First-principles data

underdense amorphous InGaZnO4 of density 4.75 g/cm³, O atom (bonded to 2 In and 2 Zn; 3.45 Å from the defect) at an O vacancy (charge 0; the missing O was bonded to 1 In, 1 Ga and 1 Zn; nearest metals In at 1.6 Å, Ga at 1.7 Å, Zn at 1.8 Å, In at 3.7 Å and Zn at 4.0 Å)
functional: r2SCAN meta-GGA
remark: not checked against measurements; a learned potential made the glass; with the core hole its sign may differ
O 1s binding energy shift without final-state effects, relative to the O average in the defect-free film: 0.25 eV
initial-state O 1s core-level shift (CLS) from the same atom's binding energy in the pristine structure: -0.03 eV